First-principles data

Task: estimate the r2SCAN meta-GGA result for Ca1 Rh2 Si2 (space group I4/mmm).
Answer: C_abs/V of a small sphere in water (400–700 nm) 21 μm²/μm³ and C_abs/V of a small sphere in water (700–1350 nm) 5.8 μm²/μm³

Q: What does r²SCAN+rVV10 give for Ag2 Cl1 Cs1 I2 (space group Cmcm)?
A: The electron occupation of the 3p subshell per chlorine atom is 5.6 and the chlorine 3p band centre (filled states only, valence band top at zero) is -2.82 eV.

Q: What does r2SCAN meta-GGA give for SnGe2O6 (space group C2/c)?
A: The stiffness matrix element C11 is 138 GPa, the stiffness matrix element C12 is 57.0 GPa, the stiffness matrix element C13 is 19.4 GPa, the stiffness matrix element C22 is 147 GPa, the stiffness matrix element C23 is 55.4 GPa and the stiffness matrix element C33 is 158 GPa.

Task: estimate the r²SCAN+rVV10 result for RaPbCl4 (space group P4/mmm).
Answer: distance to the convex hull 43 meV/atom, cohesive energy Ec 3.84 eV atom⁻¹, mass per unit volume 5.08 g/cm³ and formation energy E_f calculated with spin–orbit coupling (SOC) -2.116 eV atom⁻¹

Q: What does r²SCAN+rVV10 give for uranium nitride chloride (UNCl) (space group C2/m)?
A: The heat of formation is -2.03 eV atom⁻¹.

Task: estimate the r2SCAN meta-GGA result for Ni4Cu5 (space group I4/mmm).
Answer: closest Ni–Ni contact distance 2.39 Å, first-neighbor distance r(Ni–Cu) 2.48 Å and closest Cu–Cu contact distance 2.49 Å

Q: What does r2SCAN meta-GGA give for La6 Pt1 Rh1 Ru2 (space group R3)?
A: The stiffness matrix element C11 is 70.0 GPa, the stiffness matrix element C12 is 42.3 GPa, the stiffness matrix element C13 is 41.2 GPa, the stiffness matrix element C33 is 73.3 GPa, the stiffness matrix element C44 is 19.9 GPa and the stiffness matrix element C14 is -0.5 GPa.

Task: estimate the r²SCAN+rVV10 result for Ba2 Mn2 O1 Sb2 (space group P6_3/mmc).
Answer: total magnetic moment per atom 0.00 μB/atom

Task: estimate the r2SCAN meta-GGA result for YSc2ZrAs4 (space group P2/m).
Answer: heat of formation -1.57 eV atom⁻¹

Task: estimate the r2SCAN meta-GGA result for barium nonahydridorhenate (BaReH9) (space group Cmcm).
Answer: me* (DOS) 1.4 m_e, effective density of states at the conduction band edge at 300 K 3.9e+19 cm⁻³, energy difference between the first and second conduction bands 0.76 eV, mh* 1.2 m_e, density of states effective mass of holes 1.2 m_e and valence band effective density of states Nv at 300 K 3.2e+19 cm⁻³

Task: estimate the r2SCAN meta-GGA result for TaNb4Rh5 (space group P4/mmm).
Answer: average Bader volume per Ta atom 13.6 Å^3, average Bader volume per Nb atom 13.6 Å^3 and average Bader volume per Rh atom 17.6 Å^3

Q: What does r2SCAN meta-GGA give for Li1 S8 Sc4 Y1 (space group R3m)?
A: The distance to the convex hull is 65 meV/atom, the cohesive energy Ec is 5.37 eV atom⁻¹ and the mass per unit volume is 2.81 g/cm³.